First-principles data

tetragonal ZnF2
functional: r2SCAN0
remark: the highest of several in any direction
LO phonon at Γ: 521 cm⁻¹